Formula; System; Method; Remark; O 1s XPS binding energy shift vs. the mean over O atoms in the defect-free film [eV]
amorphous InGaZnO_x (In/Ga/Zn molar ratio 5/1/6); "O atom (neighbours Zn at 1.87 Å (which has 4 O), In at 2.03 Å (5 O), In at 2.14 Å (6 O); 2.9 Å from the defect) at an O vacancy (charge +2; the missing O was bonded to 2 In and 1 Ga; nearest metals In at 2.2 Å, Ga at 2.5 Å, Zn at 3.2 Å, Zn at 3.3 Å and In at 3.3 Å)"; HSE06 ΔSCF on r2SCAN geometries; "not checked against measurements; a learned potential made the glass; includes a lasting rearrangement of the glass; without the cell's charged background, about 0.2 eV higher per unit of positive charge"; -0.06
a-InGaZnO₄ at a low density of 5.24 g/cm³; "O atom (of a hydroxyl; neighbours In at 2.20 Å (which has 6 O), In at 2.22 Å (6 O), In at 2.22 Å (6 O); H at 0.982 Å; 0.98 Å from the defect) at interstitial H (charge +1; as a hydroxyl; nearest metals Zn at 2.4 Å, Zn at 2.4 Å, In at 2.7 Å, In at 2.7 Å and In at 2.7 Å)"; r2SCAN ΔSCF; "a learned potential made the glass; without the cell's charged background, about 0.2 eV higher per unit of positive charge"; 1.36